HISS run on O vacancy with added F near the amorphous Al₂O₃/amorphous SiO₂ interface, 1.2 angstroms inside the Al₂O₃ (amorphous) from interface 1 (remark: one site in one model; shallow levels aren't counted) finished: most stable charge state over the full EF range of the a-Al₂O₃ bandgap = 1 e